vdW-DF run on rock-salt ZrN (Fm-3m) (remark: without LO-TO splitting) finished: highest phonon wavenumber at q = 0 (without LO–TO splitting) = 458 1/cm
GGA-PBE run on Zn3O4 (Fd-3m) finished: density of states within about 0.4 eV of the Fermi energy = 0.817 states/eV per atom
GGA-PBEsol run on Sb2Te3, 2D form finished: electron affinity χ = 4.26 eV
GGA-PBEsol run on MoPtNiAl3 (Amm2), on the lattice of CoPtNiAl3 finished: calculated band gap = 0.00 eV